DFT results

| compound | system | method | remark | electronic complexation energy (reactant complex minus separated reactants) [kJ mol⁻¹] | electronic energy of transition state 1 (titanium–fluorine bond formation) referenced to the infinitely separated reactants [kJ mol⁻¹] | relative electronic energy of IM1 with the bond uncleaved and a new non-water group on the metal center (separated reactants as zero) [kJ mol⁻¹] | E$_{el}$(TS2, 2 H transfers) − E$_{el}$(separated reactants) [kJ mol⁻¹] | electronic energy of the second intermediate (bond intact, new non-water ligand on the metal) relative to separated reactants [kJ mol⁻¹] | electronic energy of the third transition state relative to the separated reactants (Ti-F forms and 2 H transfers) [kJ/mol] |
|---|---|---|---|---|---|---|---|---|---|
| Ti–O bond cleavage in Ti(OH)$_{3}$-OTi(OH)$_{3}$ (TiO$_{2}$ cluster model) by two HF molecules in aqueous solution | 1 M pre-complexed etchant, +3 explicit H2O, new metal-ligand bond forms first | ωB97M-V/SMD//B3LYP-D4 | this method missed its lab check; includes the metal's uptake of water; the metal may hold too few waters; forms with a further bridge, which can be much lower, were left out | -82.9 | -56.8 | -61.3 | -59.9 | -123.6 | -88.5 |